Computed values

r2SCAN run on Au3Cd (space group P63/mmc) finished: signed distance to the hull of all other phases (positive above) = -8 meV/atom, density of states at the Fermi level = 0.25 per eV per atom
r2SCAN+rVV10 run on K3Ag2Cl5 (space group Imm2, orthorhombic) finished: signed distance to the hull of all other phases (positive above) = 29 meV/atom
r2SCAN run on Zr2NbMoC4 (space group P-6m2, hexagonal) finished: signed distance to the hull of all other phases (positive above) = 41 meV/atom, density of states at the Fermi level = 0.42 per eV per atom
r2SCAN+rVV10 run on Sc3MgN (space group Pm-3m, cubic) finished: signed distance to the hull of all other phases (positive above) = -2 meV/atom
r2SCAN+rVV10 run on Na2(NO3)(OH) (space group P1, triclinic) finished: signed distance to the hull of all other phases (positive above) = 26 meV/atom
r2SCAN run on NaSi2BO6 (space group P43, tetragonal) finished: signed distance to the hull of all other phases (positive above) = 24 meV/atom
r2SCAN run on YInO3 (space group R3c, rhombohedral) finished: signed distance to the hull of all other phases (positive above) = 46 meV/atom
r2SCAN+rVV10 run on Na8PdBi7Sb2 (space group Pm, monoclinic) finished: signed distance to the hull of all other phases (positive above) = 22 meV/atom
r2SCAN+rVV10 run on HgCd3Se4 (space group C2/m, monoclinic) finished: signed distance to the hull of all other phases (positive above) = 105 meV/atom
r2SCAN+rVV10 run on ZrTe2Br2 (space group C2/m, monoclinic) finished: signed distance to the hull of all other phases (positive above) = 30 meV/atom
HSE06 run on AgCdI3 (space group Cc, monoclinic) finished: signed distance to the hull of all other phases (positive above) = 16 meV/atom
r2SCAN+rVV10 run on SrCaGa6 (space group I-4m2) finished: signed distance to the hull of all other phases (positive above) = 26 meV/atom, density of states at the Fermi level = 0.26 per eV per atom